Simulation summary

BLYP gives monoclinic CaMg7O2F12 (Pm) (remark: doubtful: it includes the strain energy of another functional's geometry) a mixing enthalpy with respect to P42/nmc Mg4OF6 and P42/nmc Ca4OF6 of 6.799 meV per atom.
GGA-PBE gives the (100) surface of PtNiSi2 (Pmn21) (3.5 Å film) a surface energy per unit area of 1.53 J/m2.